ωB97X-D3(BJ) run on gaseous Sn(iPr), name: isopropyltin finished: Sn Hirshfeld charge = 0.18 e, Hirshfeld charge of the iPr ligand = -0.18 e, Hirshfeld spin population on the Sn atom = 0.91, Hirshfeld spin population on the isopropyl ligand = 0.09
ωB97X-D3(BJ) run on gaseous SnMeEt, name: ethyl(methyl)tin finished: Sn Hirshfeld charge = 0.35 e, methyl ligand charge (Hirshfeld) = -0.18 e, Hirshfeld (stockholder) charge of the coordinated ethyl group = -0.17 e
ωB97X-D3(BJ) run on gaseous Sn(hmds)2⁺, doublet, cation of: bis(bis(trimethylsilyl)amido)tin finished: Sn Hirshfeld charge = 0.69 e, Hirshfeld charge on each bis(trimethylsilyl)amido ligand = 0.15 e, Hirshfeld spin population on the Sn atom = 0.43, Hirshfeld spin population on each bis(trimethylsilyl)amido ligand = 0.27
ωB97X-D3(BJ) run on gaseous SnCl2(PMe3), name: dichloro(trimethylphosphine)tin finished: Sn Hirshfeld charge = 0.24 e, Hirshfeld net atomic charge on each chlorine = -0.30 e, Hirshfeld charge on the trimethylphosphine ligand = 0.35 e